Calculated properties

Ga on Si's site next to Zn on Si's site in diamond cubic Si (Fd-3m) (in its lowest form at each charge) was studied in HSE06, where its relaxation volume (charge -1, Fermi level at the valence band top) equals 8.3 Å³, its relaxation volume (charge -1, Fermi level at the conduction band bottom) equals 11.2 Å³, its slope of the formation energy with tensile biaxial strain in the (001) plane (charge -1, Fermi level at the valence band top) equals -64 meV/%, its slope of the formation energy with tensile strain under uniaxial stress along [110] (charge -1, Fermi level at the valence band top, minimum over orientations) equals -74 meV/% and its slope of the formation energy with tensile strain under uniaxial stress along [110] (charge -1, Fermi level at the valence band top, maximum over orientations) equals 14 meV/%.
P on Si's site next to a vacancy of O in α-quartz SiO2 (P3221) (in its lowest form at each charge) was studied in HSE06 (remark: not checked against measurements), where its relaxation volume (charge +1, Fermi level at the valence band top) equals -28.9 Å³, its relaxation volume (charge +1, Fermi level at the conduction band bottom) equals -12.1 Å³, its slope of the formation energy with tensile biaxial strain in the (001) plane (charge +1, Fermi level at the valence band top) equals 106 meV/%, its slope of the formation energy with tensile strain under uniaxial stress along [100] (charge +1, Fermi level at the valence band top, minimum over orientations) equals 20 meV/% and its slope of the formation energy with tensile strain under uniaxial stress along [100] (charge +1, Fermi level at the valence band top, maximum over orientations) equals 96 meV/%.
Within DD-r2SCAN, the (B_{C} + H_{i}) complex in 4H-silicon carbide (most favourable atomic arrangement for each defect charge) (remark: the pair may not be bound; not checked against measurements) is found to have a relaxation volume (charge -2, Fermi level at the valence band top) of 8.5 Å³, a relaxation volume (charge -2, Fermi level at the conduction band bottom) of 7.5 Å³, a slope of the formation energy with tensile biaxial strain in the (001) plane (charge -2, Fermi level at the valence band top) of -127 meV/%, a slope of the formation energy with tensile strain under uniaxial stress along [100] (charge -2, Fermi level at the valence band top, minimum over orientations) of -58 meV/% and a slope of the formation energy with tensile strain under uniaxial stress along [100] (charge -2, Fermi level at the valence band top, maximum over orientations) of -35 meV/%.
The point defect Si_{i} in o-hafnia (Pca21, #29) (ground-state configuration along the migration path) was studied in PBEsol (remark: a rival form or path lies close; not checked against measurements), where its relaxation volume (charge 0) equals 12.5 Å³.
The (V_{Al} + V_{N}) complex in aluminum nitride (most favourable atomic arrangement for each defect charge) was studied in HSE06 (remark: not checked against measurements), where its relaxation volume (charge -2, Fermi level at the valence band top) equals 1.7 Å³, its relaxation volume (charge -2, Fermi level at the conduction band bottom) equals -12.3 Å³, its slope of the formation energy with tensile biaxial strain in the (001) plane (charge -2, Fermi level at the valence band top) equals -293 meV/%, its slope of the formation energy with tensile strain under uniaxial stress along [100] (charge -2, Fermi level at the valence band top, minimum over orientations) equals -114 meV/% and its slope of the formation energy with tensile strain under uniaxial stress along [100] (charge -2, Fermi level at the valence band top, maximum over orientations) equals -85 meV/%.